Simulation summary

Mn3NaN4 [Pm-3m, cubic] by r2SCAN → density 5.44 g/cm³, cohesive energy 3.86 eV/atom, states at Fermi level 0.385 per eV per atom
Co3HfB2 [P6/mmm, hexagonal] by PBE → bulk modulus 255 GPa
Ta2ZnS4 [Pnnm, orthorhombic] by r2SCAN → bulk modulus 103 GPa
SnAgTlTe4 [I-4, tetragonal] by r²SCAN+rVV10 → bulk modulus 29 GPa